| Crystal | Symmetry | Functional | Remark | E$_{f}$ [eV/atom] |
|---|---|---|---|---|
| ordered Ge$_{0.875}$Si$_{0.125}$ | R3m | AM05 | doubtful: it includes the strain energy of another functional's geometry | 0.01 |
| FePdAl$_{2}$ | P4/mmm | mBEEF | - | -0.76 |